pristine iridium (111) substrate, surface Ir atom (bonded to 9 Ir, and to Cu of the adsorbate; level with the adsorbate-free surface's top heavy atom; one of 3 alike) beside the adsorbed product of the step Cu(acac)2 → Cu(acac)* + acac*, coverage 0.98 × 10¹⁴ cm⁻² by r2SCAN+rVV10 (remark: the product may have lower forms) => shortest Ir-Ir bond distance 2.66 Å, maximum Ir–Ir bond length 2.72 Å, interatomic distance of the Ir-Cu bond (substrate to adsorbate) 2.66 Å